Within MACE-MPA-0 (machine-learned potential), SnGe2SiO8 (P-4) (remark: without LO-TO splitting) is found to have a highest phonon wavenumber at q = 0 (without LO–TO splitting) of 942 cm^-1.

Within PET-OMAD-S (machine-learned potential), intermetallic TiAg2Al (Fm-3m) (remark: without LO-TO splitting) is found to have a highest phonon wavenumber at q = 0 (without LO–TO splitting) of 231 cm^-1.

ZrNbCN (R3m) was studied in r2SCAN (remark: without LO-TO splitting), where its highest phonon wavenumber at q = 0 (without LO–TO splitting) equals 622 cm^-1.

LuScV2O8 (lutetium scandium vanadium oxide) (I-4m2) was studied in HSE06 (remark: without LO-TO splitting), where its highest phonon wavenumber at q = 0 (without LO–TO splitting) equals 964 cm^-1.

Within SevenNet-l3i5 (machine-learned potential), intermetallic NbCoMo4 (Cmmm) (keeping the NbWMo4 lattice) (remark: without LO-TO splitting) is found to have a highest phonon wavenumber at q = 0 (without LO–TO splitting) of 213 cm^-1.

Y2ZrP3 (I4/mmm) was studied in PET-OMat-S (machine-learned potential) (remark: without LO-TO splitting), where its highest phonon wavenumber at q = 0 (without LO–TO splitting) equals 323 cm^-1.

intermetallic HfTiNb8 (Cmmm) (biaxial ε_∥ = +3%, (010) plane) was studied in PBEsol (remark: without LO-TO splitting), where its highest phonon wavenumber at q = 0 (without LO–TO splitting) equals 227 cm^-1.

Within r2SCAN, CuSi (Immm) (remark: without LO-TO splitting) is found to have a highest phonon wavenumber at q = 0 (without LO–TO splitting) of 417 cm^-1.